Simulation summary

According to HSE06 on r2SCAN+rVV10 geometries, a substrate-free HfO2 film with a thickness of 8 cation layers, cut parallel to the (110) plane of the polar Pca21 crystal (polar axis c, with 1 × (O replaced by 2 F) on each face per 36 Å² cell) (remark: not checked against measurements; the k-mesh can miss a band edge) has an ionization energy averaged over both surfaces of 8.95 eV, a χ (mean of both faces) of 3.03 eV and a calculated electronic band gap (counting any surface states) of 5.92 eV.